| formula | case | method | remark | result |
|---|---|---|---|---|
| N vacancy near the interface of Si3N4 on the polar faces of GaN | in GaN, 6.0 Å from interface 2 (GaN (000-1), N face, against Si3N4), 4 Ga neighbours | DFT-HSE06 | one site in one model; a metastable level; this method missed its lab check | vertical level above valence band of GaN (charge +2 to +1) 1.21 eV; relaxation energy after the vertical transition (charge +2 to +1) 0.91 eV; mass-weighted displacement ΔQ between the charge states (+2/+1) 3.5 amu^½ Å |
| N-vacancy defect near the interface of pseudomorphically strained Al0.25Ga0.75N on GaN(0001) | d = 6.1 Å into Al0.25Ga0.75N from interface 1, (0001) Ga-face of GaN abutting Al0.25Ga0.75N, NN: 1 Al + 3 Ga | DFT-HSE06 | one site in one model; one charge is only metastable; this method missed its lab check | vertical level above valence band of GaN (charge 0 to -1) 4.00 eV; relaxation energy after the vertical transition (charge 0 to -1) 0.68 eV; vertical level above valence band of GaN (charge -1 to 0) 2.53 eV; relaxation energy after the vertical transition (charge -1 to 0) 0.78 eV; mass-weighted displacement ΔQ between the charge states (0/-1) 2.7 amu^½ Å |
| H_i at the SiO2/GaN interface for both polarities of GaN | interface 2: SiO2 on N-face GaN(000-1), distance into amorphous SiO2: 0.1 Å, coordination at charge +1: 1 N, at charge -1: 1 Si | DFT-HSE06 | one site in one model; a metastable level; the H stays a proton, with its electrons on the stack's own atoms; this method missed its lab check; includes rebonding | vertical level above valence band of GaN (charge -1 to 0) 1.07 eV; relaxation energy after the vertical transition (charge -1 to 0) 1.68 eV; mass-weighted displacement ΔQ between the charge states (0/-1) 3.7 amu^½ Å |
| Ga vacancy near the interface of Al2O3 on GaN(0001) | 0.8 Å inside GaN from its Ga-polar (0001) interface with Al2O3 (interface 1), bonded to 3 N and 1 O | DFT-HSE06 | one site in one model; includes a wider rearrangement of the stack; not converged with the cell's size; this method missed its lab check; includes rebonding | vertical level above valence band of GaN (charge -2 to -3) 2.97 eV; relaxation energy after the vertical transition (charge -2 to -3) 0.79 eV; vertical level above valence band of GaN (charge -3 to -2) 1.54 eV; relaxation energy after the vertical transition (charge -3 to -2) 0.64 eV; mass-weighted displacement ΔQ between the charge states (-2/-3) 3.8 amu^½ Å |